Compound & Symmetry & Theory & Remark & p-type Fermi-level pinning energy relative to the valence band maximum [eV] & n-type doping limit below the CBM [eV] \\
\hline
orthorhombic ZnWO$_3$F$_2$ & Cmcm, orthorhombic & r2SCAN with HSE06 band edges & - & 2.33 & 0.66 \\
Tb7RhI12 & R-3 & r2SCAN+rVV10 with HSE06 band edges & - & -1.04 & -0.18 \\
K2Si2O5 & Cc & r2SCAN with HSE06 band edges & only lower bounds & 1.66 & 0.95 \\
orthorhombic Bi$_2$SiO$_5$ & Cmc2$_1$, orthorhombic & r2SCAN with HSE06 band edges & - & 1.22 & 0.71 \\